Simulation summary

[r2SCAN] HfNi₄Pd(111) [F4̄3m]: r²SCAN adsorption energy of H = -0.76 eV, r²SCAN adsorption energy of S = -2.53 eV, E_ads(H) − E_ads(S) (r2SCAN) = 1.77 eV